Calculated properties

1. Fe5PtPdNi3 (Amm2), (010) surface, 5.4 Å film: PBEsol+DMFT theoretical band gap E<sub>g</sub> 0.00 eV
2. tetragonal CrZn<sub>6</sub> (I4/mmm, tetragonal), substitutional Ni on the Zn site (Ni<sub>Zn</sub>) (site 1 of 2), 1 of 24 replaced: DFT-r2SCAN DOS within ~0.4 eV of E<sub>F</sub> 0.361 states/eV per atom, spin polarisation near the Fermi level 1.24 %, net spin magnetisation per cell 0.919 μB, max. atomic spin moment m<sub>s</sub> 3.068 μB
3. LaNiBi (P63/mmc), Sb substituting for Bi, 1 in 12: DFT-r2SCAN energy of substitution -0.81 eV
4. monoclinic BaAuO<sub>2</sub> (110) surface (C2/m, monoclinic), 20.6 Å slab: MS1 work function 5.22 eV
5. orthorhombic TaMoSi (010) surface (Ima2, orthorhombic), 12.0 Å slab: vdW-DF-cx (remark: doubtful: it includes the strain energy of another functional's geometry) surface energy σ 3.36 J/m2
6. monoclinic Rb<sub>2</sub>CaZn<sub>2</sub>Se<sub>3</sub>S (Cm, monoclinic): DFT-HSE06 formation energy from the elements -1.34 eV per atom
7. tetragonal Pd<sub>3</sub>NiS<sub>4</sub> (P4<sub>2</sub>/m, tetragonal): M11 theoretical maximum bandgap in the neighbourhood of the Fermi energy 5.253 eV, theoretical energy gap between occupied and unoccupied states 5.253 eV
8. ScCuOS (R-3m): DFT-HSE06 atomic volume 13.7 Å³/atom
9. cubic ScFe<sub>4</sub>Ga (F-43m, cubic): BEEF-vdW DOS within ~0.4 eV of E<sub>F</sub> 0.904 states/eV per atom, spin polarisation near the Fermi level -26.66 %, max. atomic spin moment m<sub>s</sub> 1.933 μB
10. monoclinic Hf<sub>3</sub>SnO<sub>8</sub> (C2/m, monoclinic), neutral O-site vacancy (V<sub>O</sub>) (site 2 of 3), 36-atom simulation cell, with respect to the elemental phases: optB88-vdW (remark: doubtful: it includes the strain energy of another functional's geometry) formation enthalpy 4.83 eV
11. trigonal Pb<sub>5</sub>CdS<sub>6</sub> (10-10) surface (P-3m1, trigonal), 7.1 Å slab: DFT-HSE06 theoretical band gap E<sub>g</sub> 1.56 eV
12. triclinic CdBiSb (P1, triclinic): DFT-r2SCAN DOS within ~0.4 eV of E<sub>F</sub> 0.369 states/eV per atom